## chalcopyrite CdSiAs2 [I-42d], (110) surface, 4.2 Å film
PET-OMAD-S (machine-learned potential) results
E_surf: 0.54 J/m^2

## Hf3Zr2N5 [Immm], (010) surface, 4.5 Å film
DFT (PBEsol) results
E_surf: 1.70 J/m^2

## rock-salt TiN [Fm-3m], (001) surface, 8.4 Å film
PW91 results
remark: doubtful: it includes the strain energy of another functional's geometry
E_surf: 1.27 J/m^2

## Cu₂Zn(1 0 0) slab [I4/mmm, no. 139], thickness t = 5.3 Å
WC results
remark: doubtful: it includes the strain energy of another functional's geometry
E_surf: 1.57 J/m^2

## RuCuAl2 [P4/mmm], (110) surface, 8.5 Å film
DFT (PBE) results
remark: doubtful: it includes the strain energy of another functional's geometry
E_surf: 1.55 J/m^2

## B₂AlN₃(1 0 0) slab [I-4m2, no. 119], thickness t = 4.1 Å
DFT (PBE) results
E_surf: 2.34 J/m^2

## Zn₂SeS(11-20) slab [P3m1, no. 156], thickness t = 3.9 Å
DFT (PBEsol) results
E_surf: 0.34 J/m^2

## Li₃Ga₂(0001) slab [R-3m, no. 166], thickness t = 13.8 Å
DFT-LDA results
remark: doubtful: it includes the strain energy of another functional's geometry
E_surf: 2.09 J/m^2

## CaBe₂CS(11-20) slab [P3m1, no. 156], thickness t = 3.4 Å
WC results
remark: doubtful: it includes the strain energy of another functional's geometry
E_surf: 0.90 J/m^2

## TaW(1 0 0) slab [Cmmm, no. 65], thickness t = 9.7 Å
DFT (PBE) results
E_surf: 3.46 J/m^2

## ScGaMgO₄(11-20) slab [R3m, no. 160], thickness t = 6.7 Å
DFT (PBE) results
E_surf: 1.08 J/m^2

## HfZrO₄(1 1 0) slab [I4₁/a, no. 88], thickness t = 7.1 Å
MACE-MPA-0 (machine-learned potential) results
E_surf: 0.89 J/m^2

## InAlO₃(11-20) slab [R3c, no. 161], thickness t = 5.2 Å
vdW-DF results
remark: doubtful: it includes the strain energy of another functional's geometry
E_surf: 1.12 J/m^2

## rock-salt KCl [Fm-3m], (001) surface, 6.2 Å film
DFT (PBEsol) results
E_surf: 0.13 J/m^2
lab value: surface energy 0.11 J/m² (single crystal, (001) face, 298 K, in air, cleavage)

## CoGa₂(0 0 1) slab [P4/mmm, no. 123], thickness t = 17.1 Å
vdW-DF-cx results
remark: doubtful: it includes the strain energy of another functional's geometry
E_surf: 1.39 J/m^2

## zinc blende GaN(1 1 0) slab, thickness t = 11.1 Å
PBEsol+D3(BJ) results
remark: doubtful: it includes the strain energy of another functional's geometry
E_surf: 2.48 J/m^2